## the reaction H2O* → OH* + H* on Ru(10-15) precovered with 0.6 cymene per nm², 1.69 nm² cell, cymene: p-cymene
r2SCAN+rVV10//rev-vdW-DF2 results
remark: the same calculation in rev-vdW-DF2 missed its lab check on clean surfaces' barriers; the search may have missed a lower arrangement of the layer; the clean surface's cell may differ in width
ETS(covered) − ETS(clean), both relative to the gas phase: 0.23 eV